| Formula | Space group | Method | Result |
|---|---|---|---|
| Ni₉V₂Hf | P4/mmm | r2SCAN | occupation n_5d per Hf atom 3.3; occupied Hf 5d band center relative to the Fermi level -3.73 eV; occupation n_3d per V atom 3.9; occupied V 3d band center relative to the Fermi level -2.73 eV; occupation n_3d per Ni atom 8.8; occupied Ni 3d band center relative to the Fermi level -2.50 eV |
| PtNbTiHf | P4mm | r2SCAN | occupation n_5d per Hf atom 3.0; occupied Hf 5d band center relative to the Fermi level -2.27 eV; occupation n_3d per Ti atom 2.8; occupied Ti 3d band center relative to the Fermi level -1.60 eV; occupation n_4d per Nb atom 4.5; occupied Nb 4d band center relative to the Fermi level -1.49 eV |
| C₆H₄Cu₂N₄S₂ | P2₁/c | r²SCAN+rVV10 | occupation n_3d per Cu atom 9.7; Cu 3d-band center vs. VBM (occupied states) -1.56 eV; occupation n_2p per C atom 2.4; C 2p-band center vs. VBM (occupied states) -6.32 eV; occupation n_2p per N atom 3.5; N 2p-band center vs. VBM (occupied states) -5.75 eV |
| AlPd₂Mg₂ | Immm | r2SCAN | occupation n_4d per Pd atom 9.5; occupied Pd 4d band center relative to the Fermi level -3.68 eV; occupation n_3p per Al atom 2.6; occupied Al 3p band center relative to the Fermi level -3.30 eV |
| Ga₂Sr | Imma | r2SCAN | occupation n_4s per Ga atom 1.2; occupied Ga 4s band center relative to the Fermi level -6.60 eV; occupation n_4p per Ga atom 2.5; occupied Ga 4p band center relative to the Fermi level -2.75 eV |
| W₂ScKO₈ | C2/c | r2SCAN | occupation n_2p per O atom 4.9; O 2p-band center vs. VBM (occupied states) -2.22 eV |
| Ni₄Sc₅Y | P4/mmm | r2SCAN | occupation n_4d per Y atom 2.3; occupied Y 4d band center relative to the Fermi level -1.01 eV; occupation n_3d per Sc atom 1.9; occupied Sc 3d band center relative to the Fermi level -2.00 eV; occupation n_3d per Ni atom 8.9; occupied Ni 3d band center relative to the Fermi level -2.15 eV |
| Fe₂Ba₂P₂N | C2/m | r2SCAN | occupation n_5p per Ba atom 6.0; Ba 5p-band center vs. VBM (occupied states) -13.23 eV; occupation n_3d per Fe atom 6.5; Fe 3d-band center vs. VBM (occupied states) -2.99 eV; occupation n_3p per P atom 4.4; P 3p-band center vs. VBM (occupied states) -2.71 eV |
| ZnLa₂Sb | Amm2 | r²SCAN+rVV10 | occupation n_5s per Sb atom 1.5; occupied Sb 5s band center relative to the Fermi level -9.74 eV; occupation n_5p per Sb atom 3.8; occupied Sb 5p band center relative to the Fermi level -2.81 eV |
| RhKIO₆ | P312 | r2SCAN | occupation n_2p per O atom 4.8; O 2p-band center vs. VBM (occupied states) -3.47 eV |
| Na4Si23 | Pm-3n | r2SCAN | occupation n_3p per Si atom 2.9; occupied Si 3p band center relative to the Fermi level -4.50 eV |
| CaTaNbO6 | P-31c | r2SCAN | occupation n_5d per Ta atom 2.3; Ta 5d-band center vs. VBM (occupied states) -3.35 eV; occupation n_4d per Nb atom 2.5; Nb 4d-band center vs. VBM (occupied states) -3.40 eV; occupation n_2p per O atom 4.9; O 2p-band center vs. VBM (occupied states) -1.85 eV |